ScHf2TaO8 in I-4 by PBE -> directional harmonic mean hole mass ⟨1/mh*⟩⁻¹ 1.700 m0
Pb6SiO8 in #186 by PBE (remark: doubtful) -> directional harmonic mean hole mass ⟨1/mh*⟩⁻¹ 2.340 m0
Zr3HfO8 in #123, pressure: 6 GPa by r²SCAN -> directional harmonic mean hole mass ⟨1/mh*⟩⁻¹ 0.716 m0
InBN2 in #156 by LDA -> directional harmonic mean hole mass ⟨1/mh*⟩⁻¹ 0.434 m0
Ga2Al4As3Sb3 in #8 by PBE+D3(BJ) (remark: doubtful) -> directional harmonic mean hole mass ⟨1/mh*⟩⁻¹ 0.144 m0
Y2ScInN4 in #160 by PBE -> directional harmonic mean hole mass ⟨1/mh*⟩⁻¹ 0.439 m0
matlockite-type BaFI, -0.8% [100] uniaxial strain by PBEsol -> directional harmonic mean hole mass ⟨1/mh*⟩⁻¹ 0.850 m0, strain-induced change in total energy 0.239 meV/atom, tension-positive uniaxial stress -0.320 GPa
GaTe, sheet, +1.5% uniaxial strain in its plane, at right angles to a shortest lattice vector by r²SCAN -> directional harmonic mean hole mass ⟨1/mh*⟩⁻¹ 1.594 m0, strain-induced change in total energy 1.433 meV/atom, uniaxial stress (tension positive) 0.936 N/m
CsMgBi in P4/nmm by revTPSS -> directional harmonic mean hole mass ⟨1/mh*⟩⁻¹ 0.405 m0
SnC in F-43m, on the lattice of TiC by r²SCAN -> directional harmonic mean hole mass ⟨1/mh*⟩⁻¹ 0.293 m0, modulus of rigidity (Hill average) 91.41 GPa, Hill-averaged Young's modulus 249.6 GPa, single-crystal elastic constant C11 373.6 GPa, single-crystal elastic constant C12 277.2 GPa
spinel cadmium aluminum selenide, at the lattice parameters of CdCr2Se4 by LDA -> directional harmonic mean hole mass ⟨1/mh*⟩⁻¹ 0.550 m0
NaZnF3 in Pnma, +3% biaxial strain in the (001) plane, other dimensions held by r²SCAN (remark: doubtful) -> directional harmonic mean hole mass ⟨1/mh*⟩⁻¹ 1.600 m0
ScSnSbS4, atomically thin sheet by PBEsol -> directional harmonic mean hole mass ⟨1/mh*⟩⁻¹ 0.296 m0
Ga5P2As2Sb in #119 by SCAN -> directional harmonic mean hole mass ⟨1/mh*⟩⁻¹ 0.128 m0
Ga4Al2P3As3 in #156, +0.5% [11-20] uniaxial strain by PBEsol -> directional harmonic mean hole mass ⟨1/mh*⟩⁻¹ 0.230 m0, strain-induced change in total energy 0.171 meV/atom, tension-positive uniaxial stress 0.603 GPa
sodium lanthanum titanate in #123 by PBEsol (remark: doubtful) -> directional harmonic mean hole mass ⟨1/mh*⟩⁻¹ 1.211 m0
vacancy-ordered double perovskite caesium hexachloroplatinate in #225, +1.5% biaxial strain in (001), no Poisson relaxation by WC (remark: doubtful) -> directional harmonic mean hole mass ⟨1/mh*⟩⁻¹ 3.394 m0
W3MoO12 in #38, +1.2% [010] uniaxial strain by PBE (remark: doubtful) -> directional harmonic mean hole mass ⟨1/mh*⟩⁻¹ 1.681 m0
Li2TaNbO6 in #146, -2.25% biaxial strain in (11-20), no Poisson relaxation by PBEsol (remark: doubtful) -> directional harmonic mean hole mass ⟨1/mh*⟩⁻¹ 2.333 m0, strain-induced change in total energy 11.91 meV/atom
Ge2SiN4 in Cc, at 16 GPa by PBEsol (remark: doubtful) -> directional harmonic mean hole mass ⟨1/mh*⟩⁻¹ 1.263 m0
In2GeSiO7 in #8, -2.25% biaxial strain in (001), no Poisson relaxation by LDA -> directional harmonic mean hole mass ⟨1/mh*⟩⁻¹ 1.998 m0
InGaAl2P4 in #6 by PBEsol -> directional harmonic mean hole mass ⟨1/mh*⟩⁻¹ 0.359 m0
PbAl2HfO6 in #123, pressure: 4 GPa by PBE -> directional harmonic mean hole mass ⟨1/mh*⟩⁻¹ 0.437 m0
Li2PbTiO4 in #119, pressure: 6 GPa by GLLB-SC -> directional harmonic mean hole mass ⟨1/mh*⟩⁻¹ 0.792 m0